Calculations on hexagonal diamond silicon (P6$_3$/mmc) with PBEsol yield a shear modulus (Hill average) of 60.17 GPa, a Young's modulus (Hill average) of 148.7 GPa, an elastic constant C11 of 184.6 GPa, an elastic constant C12 of 55.18 GPa and an elastic constant C13 of 38.43 GPa. Experiment gives Si (Fd-3m) a shear modulus of 66.2 GPa and a Young's modulus of 165 GPa.